Simulation summary

formula  lab value  method  remark  result
P-62m Pd2Si(10-10) deposited on Pnma TcP3(100)  -  r2SCAN+rVV10 with HSE06 band edges  this method failed a lab check: a barrier's change between two metals on one substrate  Ec − EF at the interface 0.37 eV; EF − Ev at the interface 0.58 eV
Fm-3m PtSn2(111) deposited on I4/mmm K2HgO2(001)  -  r2SCAN+rVV10 with HSE06 band edges  this method failed a lab check: a barrier's change between two metals on one substrate  Ec − EF at the interface 0.88 eV; EF − Ev at the interface 2.41 eV
La2Ni3/AlN(000-1) Schottky junction  -  r2SCAN with HSE06 band edges  this method failed its lab check  Ec − EF at the interface 2.68 eV; EF − Ev at the interface 2.93 eV
ML SnS2 on a PtTe2 electrode  -  r2SCAN+rVV10 with HSE06 band edges  this method failed a lab check: a barrier's change between two contacts, against spectra  Ec − EF at the interface 0.23 eV; EF − Ev at the interface 2.233 eV
YRh/Ga2AsSb(001) Schottky junction  -  r2SCAN with HSE06 band edges  this method failed its lab check  Ec − EF at the interface -0.17 eV; EF − Ev at the interface 0.58 eV
Tm/GaAs(110) Schottky junction  Tm on GaAs: Schottky barrier for electrons 0.72 eV (film, 1e+16 carriers per cm³, MOCVD-grown GaAs, metal deposited in UHV, I-V)  r2SCAN with HSE06 band edges  this method failed a lab check: a barrier's change between two contacts on one III–V crystal; this method failed a lab check: a barrier's change between two nitrides or other such compounds on Si or Ge; 4f levels left out  Ec − EF at the interface 0.38 eV; EF − Ev at the interface 0.84 eV
Hf2Au on GaAs(001)  -  r2SCAN with HSE06 band edges  this method failed its lab check  Ec − EF at the interface 0.38 eV; EF − Ev at the interface 0.84 eV
Sc2Si2O7(110)–Sn(100) interface  -  r2SCAN+rVV10 with HSE06 band edges  -  Ec − EF at the interface 1.82 eV